{"compound": "Sc4Sb3Se", "space_group": "Cmmm", "method": "the bands' velocities (r2SCAN, with PBEsol's spin-orbit correction)", "unscreened plasma frequency (r2SCAN, spin-orbit corrected where applicable) [eV]": 3.46}
{"compound": "In5Te6", "space_group": "C2/m", "method": "the bands' velocities (r2SCAN, with PBEsol's spin-orbit correction)", "unscreened plasma frequency (r2SCAN, spin-orbit corrected where applicable) [eV]": 3.85}
{"compound": "HfGe2", "space_group": "P6222", "method": "the bands' velocities (r2SCAN, with PBEsol's spin-orbit correction)", "unscreened plasma frequency (r2SCAN, spin-orbit corrected where applicable) [eV]": 5.23}
{"compound": "Sc3TaRu4", "space_group": "I4/mmm", "method": "the bands' velocities (r2SCAN, with PBEsol's spin-orbit correction)", "unscreened plasma frequency (r2SCAN, spin-orbit corrected where applicable) [eV]": 5.67}
{"compound": "YSn2", "space_group": "Cmcm", "system": "spin-orbit: if heavy", "method": "the bands' velocities (r2SCAN, with PBEsol's spin-orbit correction)", "unscreened plasma frequency (r2SCAN, spin-orbit corrected where applicable) [eV]": 4.90}
{"compound": "W2NiB2", "space_group": "Immm", "method": "the bands' velocities (r2SCAN, with PBEsol's spin-orbit correction)", "unscreened plasma frequency (r2SCAN, spin-orbit corrected where applicable) [eV]": 2.38}
{"compound": "RhSn", "space_group": "P213", "method": "the bands' velocities (r2SCAN, with PBEsol's spin-orbit correction)", "unscreened plasma frequency (r2SCAN, spin-orbit corrected where applicable) [eV]": 1.81}
{"compound": "W2CuAl5", "space_group": "P4/mmm", "method": "the bands' velocities (r2SCAN, with PBEsol's spin-orbit correction)", "unscreened plasma frequency (r2SCAN, spin-orbit corrected where applicable) [eV]": 1.94}
{"compound": "Hf2PSe2", "space_group": "R-3m", "method": "the bands' velocities (r2SCAN, with PBEsol's spin-orbit correction)", "unscreened plasma frequency (r2SCAN, spin-orbit corrected where applicable) [eV]": 3.80}
{"compound": "Hf4CN3", "space_group": "R-3m", "method": "the bands' velocities (r2SCAN, with PBEsol's spin-orbit correction)", "unscreened plasma frequency (r2SCAN, spin-orbit corrected where applicable) [eV]": 7.35}
{"compound": "HfTi2Al5", "space_group": "I4/mmm", "method": "the bands' velocities (r2SCAN, with PBEsol's spin-orbit correction)", "unscreened plasma frequency (r2SCAN, spin-orbit corrected where applicable) [eV]": 3.93}
{"compound": "BaPb6Sn2", "space_group": "P4/mmm", "method": "the bands' velocities (r2SCAN, with PBEsol's spin-orbit correction)", "unscreened plasma frequency (r2SCAN, spin-orbit corrected where applicable) [eV]": 3.73}
{"compound": "AuCdIn", "space_group": "F-43m", "method": "the bands' velocities (r2SCAN, with PBEsol's spin-orbit correction)", "unscreened plasma frequency (r2SCAN, spin-orbit corrected where applicable) [eV]": 7.99}
{"compound": "Zr2AsTe2", "space_group": "R-3m", "system": "spin-orbit: if heavy", "method": "the bands' velocities (r2SCAN, with PBEsol's spin-orbit correction)", "unscreened plasma frequency (r2SCAN, spin-orbit corrected where applicable) [eV]": 3.37}
{"compound": "La3SbSe2", "space_group": "Immm", "method": "the bands' velocities (r2SCAN, with PBEsol's spin-orbit correction)", "unscreened plasma frequency (r2SCAN, spin-orbit corrected where applicable) [eV]": 4.32}
{"compound": "SbAs", "space_group": "R3m", "method": "the bands' velocities (r2SCAN, with PBEsol's spin-orbit correction)", "unscreened plasma frequency (r2SCAN, spin-orbit corrected where applicable) [eV]": 1.97}
{"compound": "VIr3", "space_group": "Pm-3m", "method": "the bands' velocities (r2SCAN, with PBEsol's spin-orbit correction)", "unscreened plasma frequency (r2SCAN, spin-orbit corrected where applicable) [eV]": 5.29}
{"compound": "PaZr", "space_group": "Pmmn", "method": "the bands' velocities (r2SCAN, with PBEsol's spin-orbit correction)", "unscreened plasma frequency (r2SCAN, spin-orbit corrected where applicable) [eV]": 2.91}
{"compound": "Zr6Tc5Au", "space_group": "Immm", "method": "the bands' velocities (r2SCAN, with PBEsol's spin-orbit correction)", "unscreened plasma frequency (r2SCAN, spin-orbit corrected where applicable) [eV]": 4.19}
{"compound": "Sc3PtZn2", "space_group": "P-3m1", "method": "the bands' velocities (r2SCAN, with PBEsol's spin-orbit correction)", "unscreened plasma frequency (r2SCAN, spin-orbit corrected where applicable) [eV]": 3.85}
{"compound": "BaIr2B2", "space_group": "I4/mmm", "method": "the bands' velocities (r2SCAN, with PBEsol's spin-orbit correction)", "unscreened plasma frequency (r2SCAN, spin-orbit corrected where applicable) [eV]": 3.10}
{"compound": "TaNiGe", "space_group": "Pnma", "method": "the bands' velocities (r2SCAN, with PBEsol's spin-orbit correction)", "unscreened plasma frequency (r2SCAN, spin-orbit corrected where applicable) [eV]": 2.80}
{"compound": "Zr2CuSb3", "space_group": "P-4m2", "method": "the bands' velocities (r2SCAN, with PBEsol's spin-orbit correction)", "unscreened plasma frequency (r2SCAN, spin-orbit corrected where applicable) [eV]": 3.51}
{"compound": "RhSb", "space_group": "Pnma", "method": "the bands' velocities (r2SCAN, with PBEsol's spin-orbit correction)", "unscreened plasma frequency (r2SCAN, spin-orbit corrected where applicable) [eV]": 3.44}
{"compound": "Sc3SbTe2", "space_group": "Immm", "method": "the bands' velocities (r2SCAN, with PBEsol's spin-orbit correction)", "unscreened plasma frequency (r2SCAN, spin-orbit corrected where applicable) [eV]": 4.11}
{"compound": "WMoC2", "space_group": "Pmm2", "method": "the bands' velocities (r2SCAN, with PBEsol's spin-orbit correction)", "unscreened plasma frequency (r2SCAN, spin-orbit corrected where applicable) [eV]": 3.49}
{"compound": "SbTe5", "space_group": "P2/m", "method": "the bands' velocities (r2SCAN, with PBEsol's spin-orbit correction)", "unscreened plasma frequency (r2SCAN, spin-orbit corrected where applicable) [eV]": 2.40}
{"compound": "NaPtGe3", "space_group": "I4mm", "method": "the bands' velocities (r2SCAN, with PBEsol's spin-orbit correction)", "unscreened plasma frequency (r2SCAN, spin-orbit corrected where applicable) [eV]": 4.68}
{"compound": "Hf2ZnAl3", "space_group": "R-3m", "method": "the bands' velocities (r2SCAN, with PBEsol's spin-orbit correction)", "unscreened plasma frequency (r2SCAN, spin-orbit corrected where applicable) [eV]": 3.28}
{"compound": "Ti2Sn3Si", "space_group": "Pmma", "method": "the bands' velocities (r2SCAN, with PBEsol's spin-orbit correction)", "unscreened plasma frequency (r2SCAN, spin-orbit corrected where applicable) [eV]": 2.37}
{"compound": "LiMg3Hg", "space_group": "Cmcm", "method": "the bands' velocities (r2SCAN, with PBEsol's spin-orbit correction)", "unscreened plasma frequency (r2SCAN, spin-orbit corrected where applicable) [eV]": 5.33}
{"compound": "Nb2PtTe6", "space_group": "C2/m", "system": "spin-orbit: if heavy", "method": "the bands' velocities (r2SCAN, with PBEsol's spin-orbit correction)", "unscreened plasma frequency (r2SCAN, spin-orbit corrected where applicable) [eV]": 2.02}